Ni5InTe (space group P4/mmm); HSE12s; DOS within ~0.4 eV of E_F 0.351 states/eV per atom
Ga3Al2BAs6 (space group P3m1), Hg substituting for Al (site 1 of 2), 1 in 6; PBEsol+D3 (remark: doubtful: it includes the strain energy of another functional's geometry); substitution energy E_sub 1.6 eV